| Formula | Case | Functional | Effective coordination number of Zn | Mean interatomic distance from Zn to its bonded neighbors [angstrom] | Effective coordination number of Ca | Mean interatomic distance from Ca to its bonded neighbors [angstrom] | Effective coordination number of O | Mean interatomic distance from O to its bonded neighbors [angstrom] |
|---|---|---|---|---|---|---|---|---|
| wurtzite ZnO containing 25 at.% calcium relative to total cations | (0001) film at +3% biaxial strain, one quasi-random Zn36Ca12O48 cell | r²SCAN+rVV10 | 4.0 | 1.998 | 4.4 | 2.257 | 3.8 | 2.035 |